Simulation summary

a Si vacancy near the interface of coherently strained Si₀.₇₅Ge₀.₂₅ on a Si(001) substrate (3.4 Å into the Si from interface 1, Si coordination 4) was studied in DFT-HSE06 (remark: one site in one model; this method missed its lab check), where its isotropic Si-29 hyperfine coupling of the atom with the most spin (charge state +1) equals -347.1 MHz.
Within DFT-HSE06, a regular Si-Si bond with added 2 H near the interface of nitrided SiO2 on Si(001) (1.2 Å into the Si from interface 1) (remark: one site in one model; this method missed its lab check) is found to have an isotropic Si-29 hyperfine coupling of the atom with the most spin (charge state +1) of -256.6 MHz.
Within DFT-HSE06, an O vacancy with added F near the Si₄O₅N₂/Si(001) interface (a-Si₄O₅N₂ side of interface 1, d = 0.3 Å) (remark: one site in one model; this method missed its lab check) is found to have an isotropic Si-29 hyperfine coupling of the atom with the most spin (charge state 0) of -277.1 MHz.
Within DFT-HSE06, a trivalent silicon defect bonded to three Si atoms near the interface of Al-doped HfO₂/SiO₂ on Si(001) (interface 1 (SiO₂ on the upper Si(001) face), 0.7 Å into the Si) (remark: one site in one model; this method missed its lab check) is found to have an isotropic Si-29 hyperfine coupling of the atom with the most spin (charge state 0) of -271.8 MHz.
Within DFT-HSE06, a-Al₂O₃/a-SiO₂ interface with a nearby oxygen vacancy (layer: amorphous SiO₂, distance from interface 1: 5.9 Å, bonded atoms: 2 Si) (remark: one site in one model; this method missed its lab check) is found to have an isotropic Si-29 hyperfine coupling of the atom with the most spin (charge state +1) of -1049.4 MHz.
Within DFT-HSE06, a vacant O site near the boundary between a nitrided SiO₂ film and the polar faces of the 4H polytype of SiC (SiO₂/Si-face 4H-SiC(0001) after nitridation, within the amorphous SiO₂ layer 3.9 Å from interface 1, bonded neighbors of the site: 2 Si) (remark: one site in one model; this method missed its lab check) is found to have an isotropic Si-29 hyperfine coupling of the atom with the most spin (charge state +1) of -1190.7 MHz.
nitrogen vacancy near the SiO₂/GaN(11̄00) interface (0.6 Å deep in GaN from interface 2, site coordinated by 3 Ga and 1 Si) was studied in DFT-HSE06 (remark: one site in one model; the defect moves or rebonds away from this site; this method missed its lab check), where its isotropic Si-29 hyperfine coupling of the atom with the most spin (charge state 0) equals -710.0 MHz.
Within DFT-HSE06, an O vacancy with 2 added H near the a-SiO₂/a-InGaZnO₄ interface (model 2) (a-SiO₂ side of interface 1, d = 1.7 Å) (remark: one site in one model; the passivant doesn't stay bonded at the defect; its depth differs with its charge; this method missed its lab check) is found to have an isotropic Si-29 hyperfine coupling of the atom with the most spin (charge state +3) of -316.7 MHz.